PBEsol on HSE06 geometries run on 3C-SiC (space group F-43m), C on Si's site next to O on C's site, 3C polytype, charge +1, spin 1/2, about C3v symmetry, nucleus: Si with 4 C at 1.87 to 1.92 Å, 2.67 Å from the atom with the most spin, mean of 3 alike (remark: the isotropic part lacks core polarization) finished: isotropic ²⁹Si hyperfine parameter A_iso = -26.1 MHz, b(²⁹Si) (A∥ = a + 2b) = -2.11 MHz
PBEsol on r2SCAN geometries run on RuTi intermetallic (space group #221), Ni diffusion by exchange with a vacancy, replacing ruthenium, with a ruthenium-site vacancy as its partner (remark: not checked against measurements; an upper bound; activation energies built on it missed their lab check) finished: migration barrier in all three dimensions = 3.99 eV, highest transition-state energy among the impurity hops, referenced to the ground-state impurity–vacancy complex = 3.36 eV